{"compound": "thermal ALD of Ru on Ru(0001) from Ru(EtCp)2, then HI, then H2", "system": "doses: 10 Pa for 2 s then 100 Pa for 10 s then 100 Pa for 10 s, with 5 s purges", "method": "a mean-field microkinetic model on RPBE//rev-vdW-DF2 (worse than guessing on published processes)", "remark": "this model missed its lab check; the model has no sink for the precursor's carbon, so any that stays limits growth; no growth of Ru; that may be false, as this functional puts deposition too far uphill", "net per-cycle Ru growth at 100 °C [atoms/nm²]": 0.00, "net per-cycle Ru growth at 200 °C [atoms/nm²]": 0.00, "net per-cycle Ru growth at 300 °C [atoms/nm²]": 0.00, "net per-cycle Ru growth at 400 °C [atoms/nm²]": 0.00}
{"compound": "thermal ALD of RuSi on Ru/Si-terminated CsCl-type RuSi(110) from Ru(EtCp)2, then SiH4, then H2", "system": "doses: 10 Pa for 2 s then 100 Pa for 10 s then 100 Pa for 10 s, with 5 s purges", "method": "a mean-field microkinetic model on optB88-vdW//rev-vdW-DF2 (worse than guessing on published processes)", "remark": "this model missed its lab check; growth from the precursor alone may be false; the model has no sink for the precursor's carbon, so any that stays limits growth; no growth of RuSi, with solid SiC favoured; that may be false, as this functional puts deposition too far uphill", "net per-cycle Ru growth at 100 °C [atoms/nm²]": 0.00, "net per-cycle Si growth at 100 °C [atoms/nm²]": 0.00, "net per-cycle Ru growth at 200 °C [atoms/nm²]": 0.00, "net per-cycle Si growth at 200 °C [atoms/nm²]": 0.00, "net per-cycle Ru growth at 300 °C [atoms/nm²]": 0.019, "net per-cycle Si growth at 300 °C [atoms/nm²]": 0.028}